First-principles data

At the DFT-LDA level, Ga substituting for Cd in MgCdZn4S6 (space group R3) (1 in 4) (remark: doubtful: the moment doesn't fit the electron count, so bands are partly filled on this k-mesh) shows a net spin moment of the cell of 0.706 μB and a largest spin moment on one atom of 0.188 μB.
According to DFT-LDA, ScPb2BiO6 (scandium lead bismuth oxide) (space group P21/c) (remark: doubtful: it includes the strain energy of another functional's geometry) has an energy of formation of -1.76 eV/atom.
At the HSE06 hybrid DFT level, a thin film exposing the (10-10) face of intermetallic Ca2Ag (t ≈ 7 Å, outermost Ca atoms replaced with Mg) shows a theoretical band gap of 0.00 eV.
At the HSE06 hybrid DFT level, a Bi atom occupying a Pt lattice site (Bi_Pt) in MnP-type PtSi (1 of 16 replaced) shows a density of states within about 0.4 eV of the Fermi level of 0.255 states/eV per atom.
At the HSE06 hybrid DFT level, a (110) film of RbK4F5 (about 11 Å thick ({321} on the underlying cubic axes), with Cs for the outermost K) shows an ionization energy of 6.53 eV.
At the HSE06 hybrid DFT level, a (001) slab of intermetallic Sr3Ca4 (space group I4/mmm) (15.1 Å thick film) (remark: doubtful: it includes the strain energy of another functional's geometry) shows a surface energy of 0.35 J/m2.
At the r2SCAN meta-GGA level, a neutral O-site vacancy (V_O) (next to 2 Ti) in Pb2ZrTiO6 (lead zirconium titanium oxide) (space group P4mm) (30-atom supercell, referenced to the pure elements) shows a defect formation energy of 5.05 eV.
According to r2SCAN meta-GGA, the (001) surface of Na3Ca2TaO6 (space group Fddd) (14.6 Å film) has an electron affinity of 0.71 eV.
At the DFT-LDA level, intermetallic InGa3 (space group I4/mmm) shows a density of states within about 0.2 eV of the Fermi level of 0.377 states/eV per atom and a mean Fermi velocity of 14.90 10⁵ m/s.
According to r2SCAN meta-GGA, TiIr7 (space group Fm-3m) has a lattice constant a of 7.694 Å.
According to DFT-LDA, the (100) surface of PuOs2Si2 (space group I4/mmm) (8.2 Å film) has a net moment of 1.00 μB/atom.
At the SevenNet-l3i5 (machine-learned potential) level, intermetallic Sr2PdIn2Sn4 (space group I4/mmm) shows an energy of formation of -0.45 eV/atom.
At the DFT (PBEsol) level, intermetallic Cr7Co (space group Im-3m) (two widely spaced dopants) (remark: doubtful) shows a density of states within about 0.4 eV of the Fermi level of 0.760 states/eV per atom, a spin polarisation near the Fermi level of 18.91 %, a net spin moment of the cell of 5.426 μB and a largest spin moment on one atom of 1.118 μB.
According to r2SCAN meta-GGA, Sn substituting for In in Y6RuIn2 (space group P31m) (1 in 6) has a substitution energy of -0.92 eV.
According to optB88-vdW, a Nb atom occupying a Hf lattice site (Nb_Hf) in HfNiP (hafnium nickel phosphide) (space group Pnma) (1 of 8 replaced) has a density of states within about 0.4 eV of the Fermi level of 0.491 states/eV per atom.
According to r2SCAN meta-GGA, a (110) film of MgRu2Al3 (about 9 Å thick (on the ordered crystal's own axes), with Ga for the outermost Al) has a work function of 4.35 eV.